product complex of the gas-phase ligand exchange Ir(acac)(cod) + AlI3 → Ir(cod)I + Al(acac)I2, singlet; acac: acetylacetonate, cod: 1,5-cyclooctadiene | r2SCAN-D4//ωB97X-D3(BJ) (remark: not checked against measurements) | enthalpy at 298 K relative to the separated reactants -230.4 kJ/mol
t-Hf0.5Zr0.5O2 (101) slab in vacuum (P42/nmc, 6 cation layers), hkl in the 3.6 × 3.6 × 5.2 Å setting, alternating-plane Hf/Zr ordering, unpassivated, 2 Nd-substituted Hf sites and 1 O vacancy per 45 Å² cell, dopants in the first cation layer from the surface | r2SCAN+rVV10 (remark: not checked against measurements; the doped film is only metastable) | mean effective coordination number of Nd 6.6 | mean bond length of Nd 2.402 Å | mean Bader charge of Nd 2.17 e | shortest distance from Nd to Nd 3.55 Å | shortest distance from Nd to O vacancy 4.10 Å | mean change in the bond vectors far from the dopants 0.02 Å